First-principles data

Q: What does rev-vdW-DF2 give for the band of the antisymmetric Mo-Cl stretch of Cl bonded to Mo (one mode per cell) at the reacting site after the step O-MoCl4* + H2S → O-MoCl3(SH)* + HCl (earlier: MoCl5 binds at O-H and loses Cl as HCl) on hydroxylated α-cristobalite SiO2(101) (single silanols, 4.9 OH/nm²) (slab model with a cell area of 1.6 nm²) (remark: the product may have lower forms)?
A: The d_avg of the bonds involved in the stretching mode is 2.297 Å.